Simulation summary

K3NaU2Se6 (space group C2/m) by r²SCAN+rVV10 -> site-projected magnetic moment of U 2.05 μB
KHgIBr2 (space group P2_1/m) by DFT-HSE06 -> calculated minimum direct band gap 3.01 eV, calculated band gap including spin-orbit coupling 2.89 eV, calculated direct gap E_g,dir with spin-orbit coupling included 2.89 eV